Computed values

Ba3FeSn2O9 (P-3m1), +0.8% uniaxial strain along [11-20]
functional: DFT (r2SCAN)
lattice constant a: 5.761 Å
lattice constant c: 7.058 Å
density: 6.916 g/cm³
mean distance to the nearest neighbour: 2.176 Å
shortest distance from Fe to its first shell of neighbours: 1.951 Å
longest distance from Fe to its first shell of neighbours: 1.990 Å

tetragonal Pb4SnSe3Te2 (I4mm)
functional: hybrid DFT (HSE06)
lattice constant a: 4.453 Å
lattice constant c: 31.52 Å
density: 7.649 g/cm³
mean distance to the nearest neighbour: 3.010 Å
shortest distance from Pb to its first shell of neighbours: 2.960 Å
longest distance from Pb to its first shell of neighbours: 3.489 Å

Mg2Pd2Ga (Immm)
functional: DFT (PBEsol)
lattice constant a: 4.053 Å
lattice constant b: 5.505 Å
lattice constant c: 7.691 Å
density: 6.410 g/cm³
mean distance to the nearest neighbour: 2.588 Å

C4H9NO2Se (P-1), at 1.5 GPa
functional: r2SCAN+D3(BJ)
lattice constant a: 5.086 Å
lattice constant b: 5.414 Å
lattice constant c: 11.12 Å
density: 2.135 g/cm³
mean distance to the nearest neighbour: 1.151 Å
shortest distance from C to its first shell of neighbours: 1.086 Å